Simulation summary

aminated m-HfO₂(001) with 3.8 bridging NH₂/nm² and 3.8 bridging OH/nm², surface Hf atom (bonded to 6 O; 1.7 Å below the adsorbate-free surface's top heavy atom) beside reacted Hf(NMe2)4 (turned into C8H25HfN4 (with H from the slab, on N and O)), 0.95 nm⁻² coverage; r2SCAN+rVV10 (remark: the surface is metastable, as it has a lower form; other products may be lower); shortest Hf–O bond 1.97 angstrom; longest Hf–O bond length 2.32 angstrom